Simulation summary

tetragonal C1 Cr1 Fe2 Sn1 (space group P4/mmm) by r²SCAN => length of lattice vector a 3.906 Å, lattice parameter c 4.061 Å, density 7.891 g/cm^3, average distance from each atom to its closest neighbor 2.130 Å, smallest first-neighbour distance of iron 1.953 Å, largest Fe–ligand distance in the first coordination shell 1.953 Å